First-principles data

ordered Ga0.2Al0.8As (space group Cm), -3% uniaxial strain along [001] by PBE0@PBE → calculated electronic band gap 2.39 eV
AgNbWO6 (space group R3) by DFT-PBE → calculated minimum vertical band gap 2.112 eV